First-principles data

monoclinic Mo$_4$S$_3$Se$_5$ [Pm, #6] was studied in PET-OMat-S (machine-learned potential) (remark: doubtful: it includes the strain energy of another functional's geometry), where its formation enthalpy equals -0.75 eV/atom.

Within r2SCAN meta-GGA, rock-salt zinc oxide (110) (film thickness 6.0 Å) is found to have an ionization energy of 5.33 eV. In the lab, ZnO (P63mc) shows an ionisation energy of 7.92 eV.

Within SevenNet-l3i5 (machine-learned potential), the (11-20) surface of AlGaO3 [R3c] (7.3 Å film) is found to have a surface energy γ of 1.48 J/m2.

tetragonal SnIn [P4/mmm, #123] was studied in r2SCAN meta-GGA, where its near-Fermi-level density of states (DOS, window half-width ≈ 0.4 eV) equals 0.496 states/eV per atom.